Rh(CH2CHCH2)2 adsorbed on Si-terminated MnP-type RhSi(011) (axes b < a < c) by rev-vdW-DF2 → shortest Rh–Si bond length between adsorbate and surface 2.56 Å, nearest-neighbour distance from adsorbate Rh to surface Rh 2.73 Å, shortest C–Si bond length between adsorbate and surface 1.92 Å, maximum Rh–C bond distance in the adsorbate 2.23 Å, maximum C-C bond length within the adsorbate 1.51 Å